Task: estimate the GGA-PBEsol result for Al2Cu [P-3m1] (+0.5% uniaxial deformation along [1-100]) (remark: without LO-TO splitting).
Answer: top zone-centre optical mode 347 cm⁻¹

Q: What does vdW-DF-cx give for TaW4 [Fmmm] (remark: doubtful: it includes the strain energy of another functional's geometry)?
A: The formation energy is -0.05 eV per atom.